one N atom replacing one O atom in a-InGaZnO4 cooled at a rate of 270 K ps⁻¹, O site originally coordinated by Ga (1.89 Å) and three Zn (2.04, 2.04 and 2.10 Å) by DFT (r2SCAN) (remark: a learned potential made the glass; not checked against measurements, and a related check on crystals missed; the RPA puts such levels lower in energy; one site in one model; may include the glass's own relaxation) → transition level below conduction band (+1/-1) 0.44 eV